Simulation summary

Q: What does PBEsol give for tetragonal PtCaN (P4_2/mmc, #131) (ε_biax = +4.5% in the (110) plane, all other strains zero)?
A: The density of states within about 0.2 eV of the Fermi level is 0.317 states/eV per atom, the energy relative to the unstrained cell is 44.32 meV/atom and the mean in-plane stress, positive in tension is 8.646 GPa.

Task: estimate the r2SCAN result for CaTiF6 (C2/m).
Answer: static permittivity 6

Q: What does r2SCAN give for Rb2H2S (C2/c)?
A: The mean electron mass is 0.62 electron masses.

Task: estimate the r²SCAN-L result for orthorhombic Pt2Ru (Cmcm, #63).
Answer: density of states within about 0.4 eV of the Fermi level 1.559 states/eV per atom

Task: estimate the LDA result for Cd2YSnN (P4/mmm) (remark: doubtful: it includes the strain energy of another functional's geometry).
Answer: energy of formation -0.4 eV per atom

Q: What does TPSS give for tetragonal Al3PtCa (I4mm, #107)?
A: The density of states within about 0.2 eV of the Fermi level is 0.421 states/eV per atom.

Q: What does PBEsol give for trigonal IrLiCs2Cl6 (P-3m1, #164)?
A: The lowest optical phonon at the zone centre (negative if imaginary) is 40.66 cm⁻¹, the mean electronic relative permittivity is 3.250, the long-wavelength refractive index (mean over directions) is 1.803 and the birefringence (extraordinary less ordinary index) is 0.007.

Q: What does PBEsol give for tetragonal CdSrO2 (P4/mmm, #123)?
A: The density of states within about 0.2 eV of the Fermi level is 0.104 states/eV per atom.